crystal  symmetry  case  theory  remark  result
ScAlN2  Pmn21  neutral N vacancy (VN) (next to 3 Al and 1 Sc), 32-atom cell  DFT-PBEsol  doubtful: the moment doesn't fit the electron count, so bands are partly filled on this k-mesh  total spin moment per cell 0.851 μ_B; highest spin magnetic moment among all atomic sites 0.154 μ_B
TaNb4N5  I4/m  -  DFT-PBEsol  -  softest optical mode frequency at q = 0 (negative if unstable) -63.66 cm-1